Calculated properties

1. TlCaMnCl₅ in No. 15: r2SCAN+U+rVV10 electron density of states mass 3.2 m_e, effective density of conduction states at 300 K 1.4e+20 per cm³, distance to the next conduction band of its spin 0.17 eV, hole mass 5.7 m_e, hole density of states mass 7.4 m_e, effective density of valence states at 300 K 5e+20 per cm³